First-principles data

Ge (Fd-3m) doped with 1.56 at.% substitutional Mn (6.8×10²⁰ cm⁻³), periodic array of neutral dopants, at the undoped r2SCAN lattice, no spin-orbit coupling, conduction band edge taken at L by HSE06 on r2SCAN geometries (remark: not checked against measurements; the band edge that is followed isn't the host's outermost in this method) => theoretical undoped band-gap energy Eg0 0.734 eV
ZnSe (F-43m) with Cu replacing 3.12% of the Zn atoms (6.9×10²⁰ cm⁻³), periodic array of neutral dopants, at the undoped r2SCAN lattice, no spin-orbit coupling by TASK on r2SCAN geometries (remark: not checked against measurements) => theoretical undoped band-gap energy Eg0 2.813 eV
α-Ga2O3 (R-3c) with 1.56 at.% of the Ga sublattice occupied by Ti (6.5×10^20 cm^-3), periodic array of neutral dopants, at the undoped r2SCAN lattice, site symmetry 1, no spin-orbit coupling by r2SCAN (remark: not checked against measurements) => theoretical undoped band-gap energy Eg0 3.513 eV
2H-MoSe2 (P63/mmc) containing 2.0×10²¹ cm⁻³ substitutional Cl_Se defects (6.25% of Se sites), bulk layered crystal, periodic array of neutral dopants, at the undoped r2SCAN+rVV10 lattice, site symmetry 3m, no spin-orbit coupling by TASK on r2SCAN+rVV10 geometries (remark: not checked against measurements) => theoretical undoped band-gap energy Eg0 1.223 eV
lanthanum-doped cubic SrTiO3 (space group Pm-3m), 12.5% Sr-site substitution, 2.1×10²¹ cm⁻³, periodic array of neutral dopants, at the undoped r2SCAN lattice, no spin-orbit coupling by HSE06 on r2SCAN geometries (remark: not checked against measurements) => theoretical undoped band-gap energy Eg0 3.307 eV
2H-MoTe2 (space group P63/mmc) with F replacing 1% of the Te atoms (2.6×10²⁰ cm⁻³), bulk layered crystal, periodic array of neutral dopants, at the undoped r2SCAN+rVV10 lattice, site symmetry m, no spin-orbit coupling by TASK on r2SCAN+rVV10 geometries (remark: not checked against measurements) => theoretical undoped band-gap energy Eg0 1.086 eV
In2O3 (Ia-3) with Se on 3.12% of the In sites (9.5×10²⁰ cm⁻³), periodic array of neutral dopants, site beside 6 O, at the undoped r2SCAN lattice, site symmetry 1, no spin-orbit coupling by HSE06 on r2SCAN geometries (remark: not checked against measurements) => theoretical undoped band-gap energy Eg0 2.587 eV
α-Ga2O3 (R-3c) doped with Ta on 6.25% of the Ga sites (2.6×10²¹ cm⁻³), periodic array of neutral dopants, at the undoped r2SCAN lattice, no spin-orbit coupling by TASK on r2SCAN geometries (remark: not checked against measurements) => theoretical undoped band-gap energy Eg0 4.581 eV
GaAlAs2 (P-4m2) with C on 12.5% of the Al sites (1.4×10²¹ cm⁻³), ordered alloy, periodic array of neutral dopants, at the undoped r2SCAN lattice, no spin-orbit coupling by LAK on r2SCAN geometries (remark: not checked against measurements) => theoretical undoped band-gap energy Eg0 1.808 eV
In-substituted Zn2SnO4 (P4122) (3.12% Zn-site substitution, [In] = 7.7×10²⁰ cm⁻³), periodic array of neutral dopants, site beside 6 O, at the undoped r2SCAN lattice, site symmetry 2, no spin-orbit coupling by LAK on r2SCAN geometries (remark: not checked against measurements) => theoretical undoped band-gap energy Eg0 2.267 eV
α-Ga2O3 (R-3c) doped with Mo on 3.12% of the Ga sites (1.3×10²¹ cm⁻³), periodic array of neutral dopants, at the undoped r2SCAN lattice, no spin-orbit coupling by TASK on r2SCAN geometries (remark: not checked against measurements) => theoretical undoped band-gap energy Eg0 4.579 eV
AlSb (F-43m) with Ge replacing 3.12% of the Al atoms (5.4×10²⁰ cm⁻³), periodic array of neutral dopants, at the undoped r2SCAN+rVV10 lattice, no spin-orbit coupling by HSE06 on r2SCAN geometries (remark: not checked against measurements) => theoretical undoped band-gap energy Eg0 1.739 eV, theoretical shift in bandgap energy from the undoped to the doped crystal (host-like band edges) 0.026 eV